Simulation summary

According to r2SCAN molecular dynamics, a recoiling N atom in Si3N4 (β-Si3N4 structure, off the threefold axes, bonded to 3 Si, 182-atom cell at 0 K, kicked about 3° off the line of one of its bonds, away from that neighbour, 54° from pointing at a bonded neighbour, 93° from the c axis, on a line that passes 0.2 Å from the N atom 4.2 Å ahead) (remark: not checked against measurements; from the kinematics of one head-on collision with a free atom) has a minimum incident Xe ion energy to transfer the threshold displacement energy (any surviving defect) of 56.5 eV and an E$_{min}$ of electrons to transfer E$_d$ (any surviving defect) of 113 keV.

According to r2SCAN molecular dynamics, a recoiling Si atom in Si (space group Fd-3m) (bonded to 4 Si, 144-atom cell at 0 K, kicked along [-0.33 -0.95 -1], 49° from pointing at a bonded neighbour, on a line that passes 0.9 Å from the Si atom 3.7 Å ahead) (remark: not checked against measurements; may be too low, as the damage wasn't relaxed; from the kinematics of one head-on collision with a free atom) has a minimum incident Xe ion energy to transfer the threshold displacement energy (any surviving defect) of 19.6 eV and an E$_{min}$ of electrons to transfer E$_d$ (any surviving defect) of 129 keV.